Computed values

compound, symmetry, functional, shear modulus [GPa], Young's modulus [GPa], lab value
Ti3AlB4, P63/mmc, r2SCAN, 178, 407, -
monoclinic vanadium sulfide (V2S3), P21/m, r2SCAN, 49, 121, -
trigonal GeSi39C40, P3m1, r2SCAN, 199, 461, -
tetragonal Ti4KGeO2Te2, P4/mmm, r2SCAN, 31, 81, -
monoclinic LaRbSi2Te2O12, C2, r2SCAN+rVV10, 29, 76, -
orthorhombic hafnium nickel silicide (HfNiSi), Pnma, r2SCAN, 115, 285, -
rhombohedral MgLiB3C3, R-3c, r2SCAN, 106, 260, -
tetragonal barium yttrium indium oxide (Ba3YIn2O4), P-421m, r2SCAN, 28, 72, -
MoTe, P63/m, LDA, 8, 20, -
rhombohedral FeLiSiO4, R3, r2SCAN+U, 35, 93, -
monoclinic zinc sulfide (Zn21S20), Cm, r2SCAN, 34, 89, -
tetragonal AlAgSiTe4, I-4, r2SCAN+rVV10, 19, 49, -
CaAg2O4, I41/a, r2SCAN, 49, 129, -
rhombohedral Zr2TlAsSe2, R3m, r2SCAN+rVV10, 31, 80, -
BaLaAgTe3, Cmcm, r2SCAN+rVV10, 15, 39, -
trigonal cesium yttrium zirconium nitride (CsY3Zr5N9), P3m1, r2SCAN+rVV10, 110, 273, -
trigonal thorium zirconium beryllium silicide (ThZrBe2Si2), P-3m1, r2SCAN, 105, 247, -
CuMoO4-III, P-1, r2SCAN+U+rVV10, 58, 150, -
SrZrO3, Pnma, r2SCAN, 90, 227, Young's modulus = 170 GPa (perovskite)
monoclinic Al2BeSi34C36, Cm, r2SCAN, 193, 449, -
hexagonal TbGa3 intermetallic, P63/mmc, r2SCAN, 49, 122, -
Cs8Cr3TeO16, Pm, r2SCAN+U, 11, 29, -
tetragonal CuAg5In2 intermetallic, P4/mmm, r2SCAN, 18, 50, -
trigonal calcium aluminum silicide (CaAl2Si2), P-3m1, r2SCAN, 46, 113, -
cubic vanadium iron antimonide (VFeSb), F-43m, r2SCAN+rVV10, 52, 126, -
CsOs16Si14Sb2, P4/mmm, r2SCAN, 78, 195, -
orthorhombic yttrium aluminum carbide (YAl3C3), Pbca, r2SCAN, 146, 339, -
monoclinic aluminum tin fluoride (Al2SnF8), P2/c, r2SCAN, 37, 86, -
monoclinic copper aluminum fluoride (CuAlF4), P21/c, r2SCAN, 20, 48, -
trigonal Al2MgGe2N4, P-3m1, r2SCAN, 43, 104, -
SrNiGa3, I4mm, r2SCAN, 37, 94, -
tetragonal AcNiIrGa2 intermetallic, P4/nmm, LDA, 46, 123, -